First-principles data

At the rev-vdW-DF2//r²SCAN+rVV10 level, rearranged hydroxylated h-La2O3(0001) (OH-terminated) + 3.3 adsorbed HCl/nm² (1.20 nm² cell) (remark: a rebuilt layer, which a real surface needn't reach) shows a shift of the vacuum level from the unmodified surface (against the potential deep in the slab) of 2.17 eV. At the r²SCAN+rVV10 level, the ligand transfer Cl* + Hacac → acac* + HCl, which hands acac to a top Cu atom (originally bonded to 3 Cl) on CuCl(110) (1.60 nm² cell) (remark: the whole slab distorted, so it may not be the real surface) shows a zero-point correction to the activation barrier (from the adsorbed state) of -0.16 eV, a zero-point correction to the transition-state energy (relative to the separated reactants) of -0.14 eV and a zero-point correction to the adsorption energy before reaction of 0.03 eV. According to GGA-PBEsol, Si randomly substituted for Ta in hexagonal tantalum nitride (space group P-6m2) (2.9 per 100 lattice sites, or 6% of the Ta sites) has a shortest distance from Si to the nearest Si of 3.67 Å, a shortest distance from Si to the nearest Ta of 2.63 Å, a shortest distance from Si to the nearest N of 1.89 Å, a shortest distance from Ta to the nearest Ta of 2.81 Å, a shortest distance from Ta to the nearest N of 2.12 Å and a shortest distance from N to the nearest N of 2.74 Å. At the HSE06-D3(BJ)//r²SCAN+rVV10 level, the reaction C3H9OSi* + H2O → C3H10OSi + OH* at a full inhibitor layer of (dimethylamino)trimethylsilane (bound by SiMe3(NMe2) + H* → SiC3H9* + C2H7N; 2.7 per nm²) on amorphous Al2O3 with 7.2 OH per nm² (1.11 nm² cell) (remark: r2SCAN+rVV10 missed its lab check on layers' densities and losses; one patch of a glass that a learned potential made; other bonds change too; the slab has a lower form) shows a reaction energy (from the separated reactants to the adsorbed products) of -0.09 eV, a reaction energy (from the separated reactants to the separated products) of 0.81 eV and a desorption energy of the gaseous product of 0.90 eV. At the HSE06 on r²SCAN geometries level, an In atom (bonded to 6 O; 2.24 Å from the defect) at an O vacancy (charge +2; the missing O was bonded to 3 In and 1 Zn; nearest metals Zn at 2.1 Å, In at 2.2 Å, In at 2.3 Å, In at 2.3 Å and Ga at 3.4 Å) in amorphous phase of In-Ga-Zn-O with 10:1:1 cation stoichiometry (remark: such values missed their lab check, which had only other elements; a learned potential made the glass) shows a quadrupole coupling C_Q of ¹¹⁵In of 238 MHz. According to rev-vdW-DF2, Me-amd adsorbed on Si-terminated MnP-type RhSi(011) (axes b < a < c) (Me-amd: N,N'-dimethylacetamidinate) has a shortest bond from adsorbate N to surface Si of 1.86 Å, a longest C-N bond length within the adsorbate of 1.48 Å and a C-C bond length within the adsorbate of 1.51 Å. At the PBEsol on r²SCAN geometries level, Ni_i in a-SiCN:H ([H] = 39 at.%) (mean over cells' lowest sites) (remark: not checked against measurements; the glass is a bond-switching model; this method may prefer other sites) shows a transition level above valence band (+2/+1) of 0.07 eV. At the r²SCAN level, a defect pair of a Ba-on-Hf substitution and a C-on-O substitution in monoclinic hafnium oxide (space group P21/c) (charge +2, at a 3-fold site of O, C1 symmetry, atom: the defect's C, with 2 O and 2 Hf as neighbours) (remark: the structure may be metastable in r2SCAN) shows a single-atom (Einstein) wavenumber (stiffest axis, with all other atoms held) of 1092 cm-1, a single-atom (Einstein) wavenumber (middle axis, with all other atoms held) of 993 cm-1 and a single-atom (Einstein) wavenumber (softest axis, with all other atoms held) of 543 cm-1. At the r²SCAN-D4//ωB97X-D3(BJ) level, the gas-phase dissociation AlMe(iBu) → AlMe + iBu (remark: not checked against measurements) shows a bond dissociation energy at 0 K of 1.82 eV. According to TASK on r²SCAN geometries, Si (Fd-3m) doped with 0.463 at.% substitutional As (2.3×10²⁰ cm⁻³) (periodic array of neutral dopants, at the undoped r2SCAN lattice, no spin-orbit coupling) (remark: the same calculation in HSE06 missed its lab check) has an optical effective mass (undoped host with as many electrons in rigid bands) of 0.294 m_e and a unscreened plasma energy (undoped host with as many electrons in rigid bands) of 1.04 eV. At the a collision-limit estimate on ωB97M(2)//PBE0-D3(BJ) level, the gas-phase reaction Ga(NEt2)3 → Ga(NEt2)2 + NEt2 (remark: not checked against measurements) shows a log10 of an upper bound on the high-pressure rate constant in s⁻¹ (200 °C) of -14.1, a log10 of an upper bound on the high-pressure rate constant in s⁻¹ (300 °C) of -8.0 and a log10 of an upper bound on the high-pressure rate constant in s⁻¹ (400 °C) of -3.8. According to optB88-vdW//PBE0-D3(BJ), the gas-phase reaction AlH(CH3)2 → Al(CH3)2 + H (remark: not checked against measurements) has a reaction enthalpy at 298 K of 346.4 kJ/mol. At the ωB97M(2)//PBE0-D3(BJ) level, the gas-phase reaction AlMe2Cl(PH3) → AlMe2Cl + PH3 (remark: this method missed its lab check) shows a bond dissociation enthalpy at 298 K of 46.3 kJ/mol. According to RPBE, the Ni vacancy on Si-terminated fluorite NiSi2(311) (ideal cut, lowest-energy termination) (remark: not checked against measurements; its lowest form is Si vacancy plus Si on Ni's site; which defect holds an off-stoichiometry is unsure; a lower form of the defect may exist; may depend on the cell's size; this ideal face wouldn't be stable in equilibrium) has an effective formation energy (against the bulk, stoichiometric crystal at 300 °C) of -0.29 eV. According to r²SCAN on r²SCAN+rVV10 geometries, a C atom (in C2H6N; bonded to 3 H and N; one of 2 alike) of the adsorbed product of the step HfCp(NMe2)3 → Hf(C5H5)(NMe2)2* + NMe2* on bare Si(100) slab with p(2×2) dimer buckling (coverage 0.85 per nm²) (remark: the product may have lower forms) has a Bader charge of C (ground state) of 0.45 e, a Bader charge of C (with the core hole, counting its charge) of -0.76 e and an adsorbate's gain of Bader electrons with the core hole (which overstates the charge transfer) of 0.18. According to r²SCAN-D4/SMD//B3LYP-D4, aqueous Si-O bond rupture in the Si(NHSiH3)(OSiH3)(OH)-OSiH3 cluster model of Si oxynitride with HF as the etching species (3 further explicit waters, etchant at 1 mol/L, associative path) (remark: this method missed its lab check; the change with temperature is unreliable) has a log10 of the Eyring rate per bond in s⁻¹ (80 °C, 1 mol/L of etchant) of 3.8. At the CCSD(T)//ωB97X-D3(BJ) level, the gas-phase dissociative ionization e⁻ + SF3Cl → SF3⁺ + Cl + 2 e⁻ (remark: not checked against measurements) shows a thermochemical threshold energy at 0 K of 10.59 eV. At the r²SCAN on r²SCAN+rVV10 geometries level, a C atom (in a molecule with no bond to the surface; bonded to 3 H and C; one of 3 alike) of intact adsorbed GaEt3 on amorphous SiO2 with 4.1 Si-CH3 per nm² (coverage 0.69 per nm²) (remark: one small patch, and a learned potential made the glass) shows a Bader charge of C (ground state) of 0.04 e, a Bader charge of C (with the core hole, counting its charge) of -1.11 e, an adsorbate's gain of Bader electrons with the core hole (which overstates the charge transfer) of 0.05 and a range of the initial-state C 1s shifts over the like atoms (highest less lowest) of 0.10 eV. According to LAK with a full core hole on r²SCAN geometries, an O atom (neighbours Ga at 1.89 Å (which has 4 O), Zn at 1.95 Å (4 O), In at 2.30 Å (6 O), In at 2.50 Å (5 O); 3.98 Å from the defect) at an O vacancy (charge +2; the missing O was bonded to 3 In and 1 Zn; nearest metals In at 2.1 Å, Zn at 2.2 Å, In at 2.4 Å, In at 2.9 Å and Ga at 3.0 Å) in amorphous InGaZnO4 (1 eV broadening, energy scale calibrated to ZnO's measured peak) (remark: such values missed their lab check; a learned potential made the glass) has an onset of the O K-edge absorption (where the cross-section reaches 0.25 Mb) of 531.29 eV, a centroid of the O K-edge absorption (over 528 to 548 eV) of 538.48 eV, a peak energy of the O K-edge absorption (1st of 3 peaks) of 532.6 eV, a peak energy of the O K-edge absorption (2nd of 3 peaks) of 538.2 eV and a peak energy of the O K-edge absorption (3rd of 3 peaks) of 540.4 eV. At the LDA level, wurtzite GaN with B on 8.33% of the cation sites ((0001) film at +3% biaxial strain, one quasi-random Ga44B4N48 cell) (remark: not checked against measurements) shows a static permittivity perpendicular to c (at fixed strain) of 10.99 and a static permittivity along c (at fixed strain) of 11.23. According to r²SCAN+rVV10//rev-vdW-DF2, HI(ads) on Mo(321) (remark: the same calculation in rev-vdW-DF2 missed its lab check on binding energies) has a harmonic free energy of adsorption at 10 Pa (200 °C) of 0.02 eV, a harmonic free energy of adsorption at 10 Pa (300 °C) of 0.24 eV and a harmonic free energy of adsorption at 10 Pa (400 °C) of 0.46 eV. According to HSE, a K-on-Ga substitution in wurtzite gallium nitride (net spin 1 μB at charge -1 and 0 μB at charge -2) has a transition level above valence band (-1/-2) of 1.58 eV and a transition level below conduction band (-1/-2) of 1.63 eV. At the r²SCAN on r²SCAN+rVV10 geometries level, a surface O atom (bonded to 3 Ti; accepting an H bond from N; 0.1 Å below the adsorbate-free surface's top heavy atom) beside reacted NEt3 (turned into C6H16N (with H from the slab, with no bond to the surface)) on (111) surface of TiN with a full oxygen overlayer where the next nitrogen layer would lie and hydrogen on every third oxygen atom (coverage 1.08 per nm²) (remark: an idealized termination; other products may be lower; the hole is probably overscreened in this small cell) shows a Bader charge of O (with the core hole, counting its charge) of -0.83 e. At the ωB97M-V/SMD//B3LYP-D4 level, Si–O bond cleavage by H2O in the PSG cluster model SiF3-OPO(OH)2 in aqueous solution (3 further explicit waters, in pure water, associative path) (remark: this method missed its lab check) shows a gas-phase electronic part of the Gibbs energy barrier at 25 °C of -52.7 kJ/mol, a continuum solvation part of the Gibbs energy barrier at 25 °C of 71.4 kJ/mol, a zero-point part of the Gibbs energy barrier at 25 °C of -4.3 kJ/mol, a thermal enthalpy part of the Gibbs energy barrier at 25 °C of -0.6 kJ/mol and an entropic (-TΔS) part of the Gibbs energy barrier at 25 °C of 2.1 kJ/mol. According to PBE0-D3(BJ)//ωB97X-D3(BJ), the gas-phase dissociation MoO(NMe2) → MoO + NMe2 (remark: not checked against measurements) has a bond dissociation energy at 0 K of 3.52 eV. At the ωB97M-V/SMD//B3LYP-D4 with 12 explicit outer waters level, the aqueous acid–base equilibrium [Ti(C6H4O2)(OH)2(H2O)2] ⇌ H⁺ + [Ti(C6H4O2)(OH)3(H2O)]⁻ (ligand, in any protonation state: catecholate) (remark: this method missed its lab check; the method's mean absolute error on like measurements is 1.6 log units) shows a pKa at 25 °C of 1.4 and a standard Gibbs energy of reaction at 25 °C of 8.3 kJ/mol. According to r²SCAN-D4//ωB97X-D3(BJ), the gas-phase dissociative electron attachment e⁻ + GaMe2(CH2SiMe3) → GaMe2⁻ + CH2SiMe3 (remark: not checked against measurements) has a thermochemical threshold energy at 0 K of 2.18 eV. According to r²SCAN-D4//ωB97X-D3(BJ), dissociative electron attachment to gas-phase ZnFCl yielding ZnCl⁻ + F (remark: not checked against measurements) has a thermochemical threshold energy at 0 K of 3.07 eV. At the r²SCAN level, a Ba-on-Sc substitution in monoclinic ordered Sc0.125Al0.875N (space group Cm) (an ordered alloy) (remark: the spin is unsure) shows a unpaired electrons (charge +2) of 3, a unpaired electrons (charge +1) of 2, a unpaired electrons (charge 0) of 1, a unpaired electrons (charge -1) of 0.0, a local moment on the Ba atom (charge +2, in its PAW sphere) of 0.15 μB and a local moment on the Ba atom (charge +1, in its PAW sphere) of 0.12 μB. According to HSE06 ΔSCF on r²SCAN geometries, an O atom (neighbours Ga at 1.79 Å (which has 4 O), Ga at 1.81 Å (5 O); 2.86 Å from the defect) at an O vacancy holding one H (charge -1; as H on metal; the missing O was bonded to 3 Ga; nearest metals Ga at 1.5 Å, Ga at 1.7 Å, Ga at 2.1 Å, Ga at 3.2 Å and Ga at 3.4 Å) in amorphous Ga-Zn-O with Ga:Zn = 5:1 (remark: not checked against measurements; a learned potential made the glass; metals trap two of the electrons, and in HSE06 such forms are almost never as stable as charge +1; without the cell's charged background, about 0.2 eV higher per unit of positive charge) has a core-level O 1s binding-energy shift (relative to its element's mean in the defect-free film) of -1.11 eV. At the rev-vdW-DF2 level, SiCl2F2* → SiCl2F* + F* on the Si/Ti-terminated C54-TiSi2(131) surface (lattice parameters a < b < c) (remark: DFT didn't follow the whole path) shows a F-Si distance in the transition state (breaking bond) of 1.66 Å, a magnitude of the transition state's imaginary frequency (rigid slab) of 153 cm-1, a net Bader charge on the adsorbate in the transition state of -0.23 e and a zero-point correction to the forward barrier of -0.03 eV. At the GGA-PBEsol level, wurtzite AlN co-doped with Sr (12.5% of cation sites) and Ge (12.5% of cation sites) (stress-free, one quasi-random Al36Sr6Ge6N48 cell) (remark: the same calculation in HSE06 missed its lab check) shows a theoretical band gap (counting any defect levels) of 1.29 eV.